First-principles data

PBEsol + spin-orbit coupling run on ZrPtCu4 in F-43m finished: plasma frequency = 2.3 eV, root-mean-square Fermi velocity = 0.34 ×10⁶ m/s, ħω_ln = 15 meV, λ-weighted rms phonon frequency √⟨ω²⟩ = 17 meV, λ⟨ω²⟩ = 42 meV², median phonon energy weighted by α²F(ω)/ω = 14 meV